1. amorphous SiBCN with 8% H (modelled as Si28B24N54C8H10), one CH4 molecule, at one cell's bottleneck, in a ring of 4 Si, 3 B and 7 N atoms, centred 1.54 Å from the nearest atom of the undisturbed glass, closest contact H to B 1.56 Å, at the transition state: r2SCAN+rVV10 (remark: the glass is a bond-switching model; for the intact gas, which may also react with the glass) harmonic vibrational frequency of the guest's highest mode with the glass atoms frozen 3350 cm^-1, harmonic wavenumber ν̃ of the 2nd highest guest mode in a rigid glass matrix 3290 cm^-1, harmonic wavenumber ν̃ of the 3rd highest guest mode in a rigid glass matrix 3180 cm^-1, 4th highest guest harmonic frequency in the frozen-host approximation 2850 cm^-1, 5th highest guest harmonic frequency in the frozen-host approximation 1630 cm^-1, 6th highest guest harmonic frequency in the frozen-host approximation 1550 cm^-1
2. stack of monoclinic ZrO2(010) between TiN(001) electrodes with 5.5 more O per nm², interface 2: DFT-r2SCAN (remark: one small model of the interface; the same calculation in HSE06 failed its lab check) barrier for electron emission from the metal Fermi level to the oxide conduction band edge 1.52 eV